First-principles data

OSG network (SiCOH) of composition Si30C10O55H30 with a third as many CH3 groups as silicon atoms, one Ne atom by r2SCAN+rVV10 (remark: not checked against measurements; the glass is a bond-switching model) => gas permeation barrier, taken as the maximum insertion energy along the easiest path through the glass with respect to the free gas (median of 5 supercells) 0.09 eV, activation energy for permeation with ZPE correction (peak of the most favourable route through the glass, measured from the free gas, median across 5 cells) 0.11 eV, energy barrier for diffusion along the easiest path through the glass (highest point minus lowest-energy site, median of 5 supercells) 0.24 eV, zero-point-corrected migration barrier (maximum along the most favorable pathway through the glass, referenced to the deepest site, median of 5 simulation cells) 0.25 eV
vapor-phase oxidative addition (OA) step Rh(CH2CHCH2)(CO) + NH3 → RhH(CH2CHCH2)(NH2)(CO) by r2SCAN-D4//ωB97X-D3(BJ) (remark: the same calculation in ωB97M-V missed its lab check on activation energies) => activation enthalpy ΔH‡ at 298 K for the singlet pathway from isolated reactants -2.8 kJ mol⁻¹
amorphous SiO2 with 4.1 OH per nm², reaction O-H* + SiH2(NEt2)2 → O-SiH2(NEt2)* + HNEt2 (SiH2(NEt2)2 = bis(diethylamino)silane), 1.45 nm² cell by HSE06-D3(BJ)//r2SCAN+rVV10 (remark: r2SCAN+rVV10 missed its lab check on barriers; one patch of a glass that a learned potential made; the reference surface relaxed to a lower form; the slab has a lower form) => activation barrier relative to the adsorbed state 0.34 eV, ΔETS (vs. separated reactants) -0.91 eV
interstitial carbon at the coincidence interface joining Si-terminated CoSi2(111) and Ta-terminated WC-type TaN(0001), A = 0.86 nm² per solute, coincidence lattice of 7:12 surface meshes, azimuthal rotation 10.9°, TaN strained by -2.2% and -2.2% by DFT (PBEsol) (remark: the same calculation in r2SCAN missed its lab check; an idealized interface, with no sites tried inside the TaN; the conductor would break within itself first) => ΔW_sep per solute atom (Rice-Wang), solute on the CoSi2 fracture surface, negative for embrittlement 1.17 eV
ligand-exchange pathway from TiBr4 + Zn(C2H5)2 to Ti(C2H5)Br3 + Zn(C2H5)Br in the gas phase by transition-state theory with Eckart tunneling on PBE0-D3(BJ)//ωB97X-D3(BJ) (remark: not checked against measurements; part of the path wasn't followed, so the barrier may be higher; overstated, as the saddle lies below the reactants) => log10 of the high-pressure-limit rate constant (cm³ molecule⁻¹ s⁻¹) at 100 °C -15.3, log10 of the high-pressure-limit rate constant (cm³ molecule⁻¹ s⁻¹) at 200 °C -15.3, log10 of the high-pressure-limit rate constant (cm³ molecule⁻¹ s⁻¹) at 300 °C -15.3, log10 of the high-pressure-limit rate constant (cm³ molecule⁻¹ s⁻¹) at 400 °C -15.2
gas-phase oxidative addition WCp2 + HCl → WHCp2Cl by PW6B95-D3(BJ)//ωB97X-D3(BJ) (remark: the same calculation in ωB97M-V missed its lab check on transition metals' reaction enthalpies; strong spin-orbit coupling is left out) => ΔH of reaction at 298 K -229.4 kJ mol⁻¹
(0001) facet of a graphite crystal, one impact of a neutral 56 eV Ar atom, normally incident, aimed 0.70 Å from one top-layer C atom and 0.72 Å from another, substrate temperature 0 K, depths relative to the highest substrate atom, negative above it by r2SCAN molecular dynamics (remark: one trajectory, not a mean) => instantaneous separation r between the projectile and its nearest neighbour at 27.4 fs 1.91 Å, instantaneous separation r between the projectile and its nearest neighbour at 38.1 fs 2.22 Å, instantaneous separation r between the projectile and its nearest neighbour at 149.8 fs 2.55 Å, instantaneous separation r between the projectile and its nearest neighbour at 326.8 fs 2.50 Å, instantaneous separation r between the projectile and its nearest neighbour at 480.6 fs 3.38 Å, instantaneous separation r between the projectile and its nearest neighbour at 693.3 fs 4.86 Å
bare monoclinic WO3(001), ordered monolayer of the phosphonic acid C10H6F17O3P (R-PO(OH)2 → RPO3H* + H*, R = 1H,1H,2H,2H-perfluorodecyl, H* on a surface anion) by optB88-vdW on rev-vdW-DF2 geometries (remark: this kind of calculation missed its lab check; at one density or more, protons moved, so the layer isn't quite the equation's product) => surface density that minimises the energy per molecule, of the two values 1.84 and 3.69 1.84 molecules/nm²
gaseous CoCl2(NH2)⁺, sextet, cation of: amidodichlorocobalt by B2GP-PLYP-D3(BJ)//ωB97X-D3(BJ) (remark: the quartet is spin-contaminated, so the true gap may differ much) => E_elec(S = 3/2) − E_elec(S = 5/2) 0.50 eV
dissociative electron attachment to gas-phase C6F12O yielding F⁻ and CF3CF2C(O)C(CF3)2, parent molecule: perfluoro(2-methyl-3-pentanone) by PBE0-D3(BJ)//ωB97X-D3(BJ) (remark: not checked against measurements) => thermochemical threshold at 0 K 1.00 eV
two-quintuple-layer α-In2Se3 slab (tetrahedral sides away from the van der Waals gap) during interlayer slip from AbBcA-BaCcB to AbBcA-CbAaC, biaxial strain ε = -1%, site order: bottom to top, uppercase = anion by DFT-LDA (remark: not checked against measurements; a layer's own planes slip at some shifts, so it may keep its form only by symmetry) => a (constrained to the lattice constant of an identically strained monolayer) 3.942 Å, change in the electrostatic potential rise from the vacuum below to the vacuum above -76.4 mV, reversible 2D polarisation P⊥ (half the absolute change in perpendicular dipole moment per unit area) 0.338 pC/m, peak shear stress between the layers 381 MPa
an isolated pair of neutral Rh and La atoms, lowest electronic state found, head-on collision, by centre-of-mass energy by scalar-relativistic LDA (remark: not checked against measurements) => minimum approach distance at an energy of 1000 eV 0.716 Å, minimum approach distance at an energy of 3000 eV 0.520 Å
HF attack on a Si(OSiH3)(OH)2-OSiH3 cluster representing SiO2 with Si–O bond rupture in aqueous medium, 4 additional explicit water molecules, 1 M etchant, associative mechanism by B3LYP-D4/C-PCM (remark: this method missed its lab check) => ΔG at 25 °C from the lower to the upper of the two points defining the ωB97M-V barrier 64.5 kJ mol⁻¹
InGaZnO4 (amorphous, low density, 5.53 g/cm³), Zn atom (bonded to 5 O; 3.70 Å from the defect) at interstitial H (charge +1; as a hydroxyl; nearest metals Zn at 2.4 Å, Ga at 2.6 Å, Ga at 2.6 Å, In at 3.1 Å and Zn at 3.2 Å) by HSE06 on r2SCAN geometries (remark: such values missed their lab check; a learned potential made the glass) => nuclear quadrupole coupling constant C_Q of ⁶⁷Zn -21.5 MHz
C2H5(ads) → CH3(ads) + CH2(ads) on C49-TiSi2(021) (Si termination, a < c < b) by r2SCAN+rVV10//rev-vdW-DF2 (remark: not checked against measurements) => ΔrE for separately adsorbed species -0.14 eV
amorphous In-Ga-Zn oxide (In:Ga:Zn = 3:1:2), Zn atom (neighbours O at 1.90, 1.91 and 2.04 Å; H at 1.68 Å; nearest metal Zn at 2.92 Å; 1.68 Å from the defect) at an O vacancy holding one H (charge -1; as H on metal; the missing O was bonded to 3 In and 1 Zn; nearest metals Zn at 1.7 Å, In at 2.1 Å, In at 2.4 Å, In at 2.5 Å and In at 3.5 Å) by HSE06 on r2SCAN geometries (remark: such values missed their lab check; a learned potential made the glass; it may ionize in a larger cell; metals trap two of the electrons, and in HSE06 such forms are almost never as stable as charge +1) => nuclear quadrupole coupling constant C_Q of ⁶⁷Zn -19.7 MHz, asymmetry parameter η of the electric field gradient tensor 0.75
the gas-phase reaction Ti(N(CH3)2)4 → Ti(CH3NCH2)(N(CH3)2)2 + HN(CH3)2 by transition-state theory on CCSD(T)//PBE0-D3(BJ) with Lindemann falloff (remark: the same calculation in ωB97M-V missed its lab check on main-group rates; the saddle lies below the separated products) => log10 k (s⁻¹) at 300 °C in 100 Pa N2 -0.7
TiN(111), with a full layer of O in the places of the next N, and H on one O in three, F atom (in F2N; bonded to N, and to Ti of the surface) of reacted NF3 (split into F2N (on Ti) and F (on Ti)), coverage 1.08 per nm² by PBEsol ΔSCF on r2SCAN+rVV10 geometries (remark: not checked against measurements; an idealized termination; other products may be lower) => BE(F 1s) + Φ(adsorbate-free surface) − BE(F 1s, F bonded to N in NF3 gas) -5.56 eV
otherwise hydrogen-terminated Si(001) 2x1 surface with rebonded SB-type steps, reaction GeH3C4H9(g) → GeH2C4H9* + H* (dissociative adsorption) at two neighbouring rebonded atoms at a step's foot (bare Si and bare Si), cell cross-section 4.73 nm² parallel to the surface by HSE06-D3(BJ)//r2SCAN+rVV10 (remark: not checked against measurements) => adsorption energy before reaction (negative if bound) -0.78 eV, product energy referenced to the separated reactants -3.01 eV
ZrO2 (polar orthorhombic Pca2₁) doped with Y on 6.25% of the cation sublattice and charge-balanced by vacancies on 1.56% of O sites, (001) film, biaxial strain ε = +2%, one Zr30Y2O63 quasirandom cell, lowest-lying unconstrained +P to −P path found, 32 f.u. by DFT (PBEsol) (remark: not checked against measurements; the path passes a structure below both polar states) => polarization switching barrier 9.3 meV per formula unit
aluminium [Fm-3m], substitutional Zn solute on the Al site at a coherent (111) twin boundary by r2SCAN (VASP) (remark: this method missed its lab check; no larger than its uncertainty) => change in fault energy per 1% of sites, estimated for a dilute random solid solution 0.2 mJ/m²
gaseous V(OiPr)2, name: diisopropoxovanadium by ωB97M-V//ωB97X-D3(BJ) => change in cation energy upon geometry optimization from the neutral structure -0.24 eV, E(anion//anion) − E(anion//neutral) -0.03 eV
Zr2Ir [I4/mcm], r2SCAN-relaxed structure by LAK + Boltzmann transport with a constant relaxation time (remark: the same calculation in r2SCAN missed its lab check on Hall coefficients for a constant mean free path; the lattice has imaginary phonons at 295 K in one or more functionals; the mean Hall coefficient's sign depends on the scattering that is assumed) => low-field ordinary Hall constant at 295 K for a field applied along the a direction (positive if hole-like) 3.42 ×10⁻¹⁰ m³/C, ordinary Hall coefficient R0 in the low-field limit (T = 295 K, H ∥ c, negative for electrons) -4.42 ×10⁻¹⁰ m³/C, direction-averaged initial slope dρ_H/dB of the ordinary Hall resistivity at 295 K (negative if electron-like) 0.807 ×10⁻¹⁰ m³/C
Ca-Zr co-doped wurtzite GaN with 8.33% Ca and 8.33% Zr on the cation sites, (0001)-oriented film at -2% biaxial strain, single Ga40Ca4Zr4N48 special quasirandom structure by HSE06 on r2SCAN+rVV10 geometries (remark: this method missed its lab check) => computed energy gap (counting any defect levels) 3.04 eV